Calculated properties

When monoclinic Cs18Br19 in P2/m is calculated with r²SCAN, the calculated bandgap is 2.39 eV.
We ran DD-r²SCANH with spin-orbit coupling on TiAs2O7 in C2/c and found that its calculated bandgap is 5.67 eV.
When Sr12Mg2ZrAs8Te4 in P2 is calculated with HSEsol, the calculated bandgap is 1.53 eV.
When tetragonal Ta2WB2 in P4/mbm is calculated with r²SCAN, the calculated bandgap is 0.00 eV.
We ran HSE06 on orthorhombic Zn2VO4F in Pmn2_1 and found that its calculated bandgap is 5.26 eV.
When monoclinic ordered Ni2Sn0.5Ge0.5 in P2_1/m is calculated with r²SCAN, the calculated bandgap is 0.00 eV.
We ran HSE06 on Ba2VS4 in Pnma and found that its calculated bandgap is 1.32 eV.
When defect chalcopyrite zinc indium selenide is calculated with G0W0 with spin-orbit coupling, the calculated bandgap is 2.09 eV. As measured, it has a band gap of 1.82 eV (defect chalcopyrite, 298 K).
When tetragonal Nd10SiO4(AsO4)9 in I-4 is calculated with HSE06 (remark: 4f levels left out), the calculated bandgap is 0.00 eV.
We ran r²SCAN+rVV10 on orthorhombic AgBeAlTe3 in C222_1 and found that its calculated bandgap is 1.97 eV.
When tetragonal NaCo2As2 in I4/mmm is calculated with r²SCAN, the calculated bandgap is 0.00 eV.
We ran HSEsol on orthorhombic ZnGaPS in Pca2_1 and found that its calculated bandgap is 2.92 eV.